DFT results

Calculations on KLuTiO4 in Pnma with DFT (r2SCAN) yield a calculated band gap of 4.8 eV.